First-principles data

HSE06@PBE predicts that triclinic CaC<sub>2</sub> in No. 2 has a computed smallest direct gap of 3.837 eV. DFT-PBEsol predicts that LaIrIn2 in Cmcm has a near-Fermi-level density of states (DOS, window half-width ≈ 0.2 eV) of 0.592 states/eV per atom.